Computed values

1. reaction Si(OH)3-SiF3 + HF (Si-Si cleavage, aqueous, Si cluster model), 3 added explicit waters, c(etchant) = 1 mol/L, along the associative path: LC-ωPBE-D3(BJ)/SMD//B3LYP-D4 (remark: this method missed its lab check; in ωB97M-V/SMD it lies below a neighboring minimum, so is no barrier from that side) ΔG(TS3, H transfer) vs. separated reactants at 25 °C 13.0 kJ/mol
2. Si–O bond cleavage in SiF3-OSi(OH)3 (a cluster model of SiO2) by HF in aqueous solution, 4 added explicit waters, c(etchant) = 1 mol/L, along the associative path: r²SCAN-D4/SMD//B3LYP-D4 (remark: this method missed its lab check; in ωB97M-V/SMD it lies below a neighboring minimum, so is no barrier from that side) ΔG(TS3, H transfer) vs. separated reactants at 25 °C -12.1 kJ/mol